Simulation summary

We ran HSE on Mg on C's site next to O on C's site in C (space group Fd-3m) (remark: another spin is within 0.1 eV) and found that its net spin moment (charge +1) is 3 μB and its net spin moment (charge 0) is 2 μB.

When interstitial P in hexagonal Li3P (space group P63/mmc) is calculated with r2SCAN with HSE06 band edges (remark: further charges may be stable), the unpaired electrons (charge +3) is 0.00, the unpaired electrons (charge +1) is 0.00, the unpaired electrons (charge 0) is 1 and the unpaired electrons (charge -1) is 0.00.

We ran r²SCAN on a small hole polaron in wurtz-stannite Cu₂MgS₄Si (remark: no self-trapped carrier was found) and found that its trapping energy is 0.00 eV.

We ran HSE on N_O-Ti_Ga in monoclinic Ga₂O₃ (remark: N_O–Ti_Ga(+5) may not be converged; the host may rearrange around N_O–Ti_Ga(+5)) and found that its net spin moment (charge +5) is 1 μB.

We ran r2SCAN+rVV10 with HSE06 band edges on the point defect Fe_Sn in Ag₂S₂SnTe (space group Imm2) (in the growth regime where the defect forms most readily) (remark: further charges may be stable) and found that its formation energy with Fermi level in mid gap is 0.82 eV.

We ran HSE on V_N-Hᵢ in w-AlN (remark: shallow levels aren't counted) and found that its lowest stable charge is -2 e.

When the (101) surface plane of AgCd₂GaS₄ (silver cadmium gallium sulfide) (space group I4̄2m) (terminated by half a layer of Ag over S, from the bulk band edges) is calculated with HSE, the electron affinity is 4.35 eV.

We ran r²SCAN on a (100)-oriented cubic CaO₃Ti surface (space group Pm3̄m) (terminated by TiO₂ over CaO, from the bulk band edges) and found that its electron affinity is 3.56 eV.

When the (001) surface plane of LiCaSb (lithium calcium antimonide) (space group Pnma) (terminated by Li over Sb, from the bulk band edges) is calculated with r²SCAN, the ionization potential is 2.74 eV.

We ran r2SCAN with HSE06 band edges on F on O's site in M-type LuTaO4 (space group C2/c) (site 8f at 0.16 0.29 0.66, in the growth that favours it most) and found that its formation energy with Fermi level in mid gap is -0.59 eV.

When a (001)-oriented intermetallic Gd₃Sn₇ surface (space group Cmmm) (terminated by Gd₂Sn₃ over GdSn₄) is calculated with r²SCAN, the work function is 3.71 eV.

When the point defect Li_Zn in ZnInGaO₄ (zinc indium gallium oxide) (space group Cmcm) (in the growth regime where the defect forms most readily) is calculated with r2SCAN with HSE06 band edges (remark: further charges may be stable), the formation energy with Fermi level at valence band top (charge 0) is 1.31 eV and the formation energy with Fermi level at valence band top (charge -1) is 2.50 eV.

When the (010) surface of Y2Pt (space group Pnma) (ending in Y2Pt over Y2Pt) is calculated with r²SCAN, the outer atoms move out from slab middle (Pt) is -0.48 Å.

We ran r2SCAN+rVV10 with HSE06 band edges on interstitial S in rock-salt SrS (space group Fm-3m) and found that its transition level above valence band (+2/+1) is 0.07 eV, its transition level below conduction band (+2/+1) is 3.38 eV, its transition level above valence band (+1/0) is 0.40 eV, its transition level below conduction band (+1/0) is 3.05 eV, its transition level above valence band (0/-2) is 3.32 eV and its transition level below conduction band (0/-2) is 0.13 eV.

When Pᵢ migration in rutile O₂Ti (net charge +5) is calculated with CCSD(T) embedded in RPA+ (remark: In r2SCAN a form with the displaced host atom further from the guest, or the host further rearranged, lies up to 0.5 eV below the lowest compact form; this method missed its lab check), the migration barrier (along [0 0 1]) is 0.54 eV.

We ran r²SCAN on the (100) surface plane of YNiSi (yttrium nickel silicide) (space group Pnma) (terminated by Y over NiSi) and found that its tensile surface stress averaged over directions is 1.7 N/m.

We ran HSE on the point defect P_S in alpha-La₂S₃ (direct coordinates 0.15 0.25 0.78, Wyckoff symbol 4c) and found that its transition level above valence band (+3/+1) is 0.59 eV and its transition level below conduction band (+3/+1) is 1.14 eV.

When the point defect V_Cu in tetragonal CdCu₂GeSe₄ (in the growth regime where the defect forms most readily) is calculated with r2SCAN with HSE06 band edges, the formation energy with Fermi level in mid gap is 0.27 eV.

We ran r2SCAN+rVV10 on the (01-12) surface of Sn5Te6 (space group R-3m) (ending in half a plane of Sn over Sn, Te, Te, Te, Sn, Sn and Te) and found that its outer atoms move out from slab middle (Sn) is -0.23 Å.

When the point defect V_C in C₄H₄BrN₂NaO₃ (space group C2/c) (Wyckoff site 8f, x = 0.21, y = 0.05, z = 0.67, chemical potentials fixed by the decomposition phases) is calculated with r2SCAN+rVV10 with HSE06 band edges, the formation energy with Fermi level in mid gap is 0.61 eV.

We ran r²SCAN on the (100) surface plane of SrZrO₃ (strontium zirconium oxide) (space group Pnma) (terminated by 2 O over SrO) and found that its filled surface states above valence top is 0.41 eV and its tensile surface stress averaged over directions is 0.8 N/m.

When V_Cd-V_Te in zinc-blende CdTe (space group F4̄3m) is calculated with HSE, the metastable transition level above valence band (+2/+1) is 0.22 eV and the metastable transition level below conduction band (+2/+1) is 1.30 eV.

We ran r2SCAN with HSE06 band edges on the point defect Ca_Zr in ZrO₂ (zirconium oxide) (space group Pca2₁) (remark: further charges may be stable) and found that its unpaired electrons (charge 0) is 0.00, its unpaired electrons (charge -1) is 1 and its unpaired electrons (charge -2) is 0.00.

When the (100) surface plane of UFeSi (uranium iron silicide) (space group Pnma) (terminated by Si over Fe) is calculated with r²SCAN, the work function is 4.23 eV.

We ran r2SCAN with HSE06 band edges on Cl on O's site in SrTeO4 (space group Pbcn) (site 8d at 0.21 0.33 0.13, in the growth that favours it most) (remark: further charges may be stable) and found that its formation energy with Fermi level at valence band top (charge +1) is -1.04 eV, its formation energy with Fermi level at valence band top (charge 0) is 1.85 eV and its formation energy with Fermi level at valence band top (charge -1) is 4.58 eV.

When the (101) surface plane of Na₂ZnS₂ (sodium zinc sulfide) (space group Ibam) (terminated by Na over S, from the bulk band edges) is calculated with r²SCAN, the electron affinity is 2.46 eV.

We ran r2SCAN with HSE06 band edges on Sc on Mg's site in CuMg2AlSe4 (space group I-42m) (in the growth that favours it most) (remark: further charges may be stable) and found that its formation energy with Fermi level in mid gap is 1.15 eV.

We ran r2SCAN with HSE06 band edges on the point defect Mg_Nd in Bi₂INdO₄ (space group P4/mmm) (in the growth regime where the defect forms most readily) (remark: further charges may be stable) and found that its formation energy with Fermi level at valence band top (charge +1) is 2.40 eV and its formation energy with Fermi level at valence band top (charge -1) is 2.89 eV.

When the (10-10) surface of Na2O2 (space group P-62m) (ending in Na over 2 O, Na and Na2O2, from the bulk band edges) is calculated with HSE, the ionization potential is 4.61 eV.

We ran r²SCAN on inverse spinel O₄SnZn₂ (space group Imma) and found that its energy of formation is -1.72 eV per atom.

We ran r2SCAN+U on the point defect V_O⁰ in CaFe₃Ti₄O₁₂ (calcium iron titanium oxide) (space group Im3̄) (O-rich regime) and found that its change of net moment is 0.0 μB.

When the point defect Hᵢ in Hf₃ZrS₈ (hafnium zirconium sulfide) (space group R3̄m) (in the growth regime where the defect forms most readily) is calculated with r2SCAN+rVV10 with HSE06 band edges, the formation energy with Fermi level at valence band top (charge +1) is -0.09 eV, the formation energy with Fermi level at valence band top (charge 0) is 1.59 eV and the formation energy with Fermi level at valence band top (charge -1) is 3.28 eV.